Simulation summary

At the r2SCAN level, Rh on the Ga site (RhGa) in 3C-GaP (remark: this charge state isn't settled) shows a Bader charge on Rh for defect charge state q = -1 of -0.09 e and a Bader charge on Rh for defect charge state q = -2 of -0.12 e.